Calculations on zinc as a solute on the (111) face of copper (#225) (unreconstructed, with the A step (close-packed, with a square microfacet), on the vicinal (557) surface with terraces 12.4 Å wide, one Zn per 7.6 Å of step, with Zn in place of a top-layer Cu atom at the step's foot) with PBEsol yield a height above the unrelaxed step edge of -1.93 Å, an offset from the unrelaxed step edge towards the lower terrace of 1.54 Å and a shortest Zn-Cu distance of 2.50 Å.